Calculations on hexagonal Sn3PtPd2Y3 (P-62m) with r2SCAN yield a formation energy of -1.04 eV/atom.
With r2SCAN+rVV10, we obtain for C12H7Cl3 (Cc) a formation energy of -0.04 eV/atom.
With r2SCAN, we obtain for cubic Pt4MgCa (F-43m) a formation energy of -0.81 eV/atom.
With r2SCAN+rVV10, we obtain for orthorhombic Sn2Ca5Sb6 (Pbam) a formation energy of -0.85 eV/atom.